DFT results

Mo1 Re1 Te4 (No. 187) by optB88-vdW (remark: doubtful: it includes the strain energy of another functional's geometry) → formation enthalpy 0.10 eV atom⁻¹
B2 ZrCu, -0.75% biaxial strain parallel to (001) by PBE+SOC → theoretical energy gap 0.00 eV